DFT results

* Al1 Mg2 O5 Sc1 (No. 160): DD-r²SCANH excess of the least direct gap over the band gap by DD-r2SCANH 0.00 eV
* (0001)-oriented H-phase Ti2AlN surface: r²SCAN+rVV10 surface energy 2.56 J/m2
* Ga4As3Sb with a thickness of 0.65 µm and a doping concentration of 1 × 10¹⁵ cm⁻³: VASP (mBJ) breakdown voltage 20.0 V, log10 of the tunnelling current at breakdown -8.42 A/cm², electrons' ionisation threshold 2.62 eV, electrons' drift velocity at breakdown 0.416 10⁷ cm/s
* CaThAsI3 (P21/m): r²SCAN+rVV10 net moment 0.00 μB/atom